Calculated properties

Formula  Theory  Remark  Thermochemical threshold energy at 0 K [eV]
dissociative attachment process e + SnBrI → Br⁻ + SnI in the gas phase  CCSD(T)//ωB97X-D3(BJ)  not checked against measurements  -0.03
gas-phase dissociative ionization e⁻ + MoCpCl(CO)2 → MoCp(CO)2 + Cl⁺ + 2 e⁻  B2GP-PLYP-D3(BJ)//ωB97X-D3(BJ)  not checked against measurements; a ground state's spin is unsure  16.88
gas-phase dissociative ionization e⁻ + SiF(NMe2)3 → Si(NMe2)3 + F⁺ + 2 e⁻  PBE0-D3(BJ)//ωB97X-D3(BJ)  not checked against measurements  24.17
reaction MoO2Cl(OH)(g) + e⁻ → MoOCl(OH)⁻(g) + O(g)  B2GP-PLYP-D3(BJ)//ωB97X-D3(BJ)  not checked against measurements  4.96
gas-phase EI fragmentation of Ca(allyl) giving Ca⁺ + allyl• + 2e⁻  ωB97M-V//ωB97X-D3(BJ)  not checked against measurements  7.56
gas-phase dissociative ionization e⁻ + SiF3(NHMe) → SiF2(NHMe)⁺ + F + 2 e⁻  PBE0-D3(BJ)//ωB97X-D3(BJ)  not checked against measurements  14.12
dissociative attachment process e + ReO2Cl3 → O⁻ + ReOCl3 in the gas phase  PBE0-D3(BJ)//ωB97X-D3(BJ)  not checked against measurements  3.02
TaF(NH2) + F⁺ + 2e⁻ channel in the electron ionization of gas-phase TaF2(NH2)  r2SCAN-D4//ωB97X-D3(BJ)  not checked against measurements; a ground state's spin is unsure  24.03
gas-phase ion-pair formation e⁻ + Sn(NMe2)4 → Sn(NMe2)3⁺ + NMe2⁻ + e⁻  r2SCAN-D4//ωB97X-D3(BJ)  not checked against measurements  7.99
the gas-phase ion-pair formation e⁻ + Nb(vinyl)Cl4 → NbCl4⁻ + C2H3⁺ + e⁻  ωB97M-V//ωB97X-D3(BJ)  not checked against measurements; far from the other functionals  7.66
the gas-phase ion-pair formation e⁻ + SeH(OEt) → Se(OEt)⁺ + H⁻ + e⁻  ωB97M-V//ωB97X-D3(BJ)  not checked against measurements  10.72
gas-phase ion-pair formation e⁻ + BCl(NEt2) → BCl⁻ + NEt2⁺ (rearranged) + e⁻  ωB97M-V//ωB97X-D3(BJ)  not checked against measurements  8.74